β-Si$_3$N$_4$(0001) surface with 6.0 NH$_2$ groups and 6.0 NH groups per nm², etch step (*N)SiF3 + SF4(g) → *N(SF3) + SiF4(g) (SF4 breaking the last Si-N back bond; once the site has reacted with 2 HF; the site also has a dative bond), 1.50 nm² cell; HSE06-D3(BJ)//r²SCAN+rVV10 with a ωB97M-V cluster correction (remark: r2SCAN+rVV10 missed its lab check on barriers; a higher saddle may lie on the way; other bonds change too; the reference surface relaxed to a lower form; the saddle covers only a later part of the step; the saddle covers only part of the step); backward barrier from a reaction intermediate 1.25 eV